formula & symmetry & case & experimental value & functional & remark & result \\
\hline
orthorhombic Na$_4$Fe$_3$ZnAs$_4$ & Pmm2 & - & - & PET-OMat-S (machine-learned potential) & - & bulk modulus 39 GPa \\
rhombohedral ordered PbS$_{0.5}$Se$_{0.25}$Te$_{0.25}$(11$\bar{2}$0) surface & R3m & 8.8 Å film & - & BLYP & doubtful: it includes the strain energy of another functional's geometry & surface energy 0.16 J/m2 \\
LiPd2Tl & I4/mmm & - & a = 4.137, c = 7.318 Å (ternary variant of Al3Ti type) & DFT-PBE & - & lattice constant a 4.183 Å; lattice constant c 7.603 Å \\
rock-salt ScS & Fm-3m & (110) surface, 3.6 Å film & - & DFT-r2SCAN & doubtful: it includes the strain energy of another functional's geometry & surface energy 1.11 J/m2 \\